Simulation summary

rutile CrO2 (P42/mnm)
functional: LDA
DOS near E_F (about ±0.2 eV): 0.256 states/eV per atom
near-E_F spin polarization: 99.13 %
largest local spin magnetic moment μ_spin: 1.947 μ_B

fluorite-type CoSi2, (110) surface, film thickness 5.6 Å
functional: r2SCAN
DOS near E_F (about ±0.2 eV): 0.470 states/eV per atom

monoclinic TaWS4 (Cm), freestanding sheet, 2-layer-thick film
functional: PBE+D3(BJ)
DOS near E_F (about ±0.2 eV): 0.442 states/eV per atom

orthorhombic WMo (Imma)
functional: PBE
DOS near E_F (about ±0.2 eV): 0.525 states/eV per atom
Fermi-surface average of v_F: 7.105 10⁵ m/s